formula, case, method, remark, energy of the proposed path's top above the separately adsorbed products [eV], energy of the proposed path's top relative to the gas-phase reactant [eV]
reaction H2O2* → 2 OH* on Mo(110) precovered with 1.1 PhMe per nm², slab cell with a surface area of 1.75 nm², rev-vdW-DF2, "this method missed its lab check on clean surfaces' barriers; a lower path, on which other bonds change too, may exist; no saddle, as the path falls straight to the products; a reactant or product has no intact minimum", 5.16, -0.99
the reaction H2* → 2 H* on Ir(111) precovered with 5.8 I per nm², 1.03 nm² cell, optB88-vdW//rev-vdW-DF2, "the same calculation in rev-vdW-DF2 missed its lab check on clean surfaces' barriers; no saddle, as the path falls straight to the products", 0.83, -0.07